Simulation summary

| crystal | space group | case | theory | remark | result |
|---|---|---|---|---|---|
| beta-Si3N4 | P63/m | Ag on Si's site, net spin 1 μB at charge -2 and 0 μB at charge -3 | HSE | - | transition level above valence band (-2/-3) 3.21 eV; transition level below conduction band (-2/-3) 2.56 eV |
| rearranged OH-terminated amorphous InGaZnO4 after adsorption of 0.9 HCl/nm² | - | removal of one surface atom as H2O(g), A = 1.16 nm² per surface cell | HSE06//r2SCAN+rVV10 | not checked against measurements; a rebuilt layer, which a real surface needn't reach; an upper bound; one patch of a glass that a learned potential made | removal energy (at the easiest site found, with any ligands taken from the surface) 0.79 eV |